Computed values

We ran r2SCAN+rVV10 on NbPd3Zn2 (P4/mmm) and found that its E_form is -0.52 eV/atom.
When TaO2 (I41/a) is calculated with LDA (remark: doubtful: it includes the strain energy of another functional's geometry), the E_form is -3.01 eV/atom.
We ran LDA on CaBi2O4 (R-3m, no. 166) and found that its E_form is -1.90 eV/atom.
When V4Mo5 (C2/m, no. 12) is calculated with MACE-MPA-0 (machine-learned potential), the E_form is -0.13 eV/atom.
When Cu2SnCl6 (R3) is calculated with r2SCAN+rVV10 (remark: doubtful: it includes the strain energy of another functional's geometry), the E_form is -0.93 eV/atom.
When LaCoC2 (Amm2, no. 38) is calculated with r2SCAN+rVV10, the E_form is -0.35 eV/atom.
When Co3Pt3Cu (R3m) is calculated with TM (remark: doubtful: it includes the strain energy of another functional's geometry), the E_form is 0.06 eV/atom.
When SnPbSi6C4Ge4 (Amm2) is calculated with r²SCAN, the E_form is 0.36 eV/atom.
When Mg2Hf2Pt4Sb3As (C2) is calculated with HSE06 (remark: doubtful: it includes the strain energy of another functional's geometry), the E_form is -1.03 eV/atom.
When Ti2NbC2N (I4mm, no. 107) is calculated with PET-OMat-S (machine-learned potential), the E_form is -1.06 eV/atom.
We ran WC on BiMoN3 (C2/c, no. 15) (remark: doubtful: it includes the strain energy of another functional's geometry) and found that its E_form is 0.07 eV/atom.
We ran N12 on SrCaSn6 (R-3m) (remark: doubtful: it includes the strain energy of another functional's geometry) and found that its E_form is -0.43 eV/atom.
We ran r2SCAN+SOC on AgCu9 (Cmmm, no. 65) (remark: doubtful: it includes the strain energy of another functional's geometry) and found that its E_form is 0.04 eV/atom.
When Ba3CaMg4P4H4 (I4mm, no. 107) is calculated with AM05 (remark: doubtful: it includes the strain energy of another functional's geometry), the E_form is -0.82 eV/atom.
When Sc4TiO4Se4 (C2/m) is calculated with HSE06 (remark: doubtful: it includes the strain energy of another functional's geometry), the E_form is -2.68 eV/atom.
When Al3Ga3N2P3As (Cm, no. 8) is calculated with r²SCAN, the E_form is -0.57 eV/atom.
We ran PBEsol on Ba2MnO4 (I4/mmm, no. 139) (remark: not the ground state) and found that its E_form is -2.45 eV/atom.
We ran HSE06 on AgCuIn2Se4 (I-42m, no. 121) (remark: doubtful: it includes the strain energy of another functional's geometry) and found that its E_form is -0.56 eV/atom.
We ran LDA on CaLaCuGa (F-43m, no. 216) (remark: doubtful: it includes the strain energy of another functional's geometry) and found that its E_form is -0.29 eV/atom.
When CaMgW2O8 (I-4) is calculated with SOGGA, the E_form is -2.46 eV/atom.
When FePt5Ni6 (Immm, no. 71) is calculated with PBEsol, the E_form is -0.10 eV/atom.
We ran r2SCAN+SOC on LuHf2In5 (Cmmm, no. 65) (remark: doubtful: it includes the strain energy of another functional's geometry) and found that its E_form is -0.23 eV/atom.
When Au3Cu7 (C2/m, no. 12) is calculated with PET-OMat-S (machine-learned potential), the E_form is -0.04 eV/atom.
Measurements on PbO2 (Pbcn) find a formation enthalpy of -265.95 kJ/mol (α (columbite type)). We ran HSE06 on α-lead dioxide (remark: doubtful: it includes the strain energy of another functional's geometry) and found that its E_form is -0.79 eV/atom.
When CsRbBi2S4 (C2, no. 5) is calculated with HSE06 (remark: doubtful: it includes the strain energy of another functional's geometry), the E_form is -0.78 eV/atom.
When Hf2Nb2TaTi3C8 (P1, no. 1) is calculated with r2SCAN+SOC (remark: doubtful: it includes the strain energy of another functional's geometry), the E_form is -0.96 eV/atom.
We ran PBEsol on hafnium disulfide (HfS2) (Fd-3m, no. 227) and found that its E_form is -1.60 eV/atom.
When Co9B2CSn3 (P-3m1, no. 164) is calculated with r2SCAN-L (remark: doubtful: it includes the strain energy of another functional's geometry), the E_form is 0.00 eV/atom.
We ran PET-OMAD-S (machine-learned potential) on NbPd2 (Immm) and found that its E_form is -0.46 eV/atom.
When K2CdGeSe4 (I-4, no. 82) is calculated with HSE06, the E_form is -0.90 eV/atom.
When Ba6Ni5O15 (R32) is calculated with optB88-vdW (remark: doubtful: it includes the strain energy of another functional's geometry), the E_form is -2.15 eV/atom.
We ran PET-MAD-S 1.6 (machine-learned potential) on BaZn2AlGa4 (Immm, no. 71) and found that its E_form is -0.25 eV/atom.